DFT results

HSE06+D3 gives Hf2PtS6 in P-3m1 (+2% uniaxial strain along [11-20]) a mean transverse strain of -0.446 %.
DFT (r2SCAN) gives Rh3Pd3Zn3InGa2 in Cmm2 (at 4 GPa) a longest distance from Ga to its first shell of neighbours of 3.088 Å and a change in volume of -2.157 %.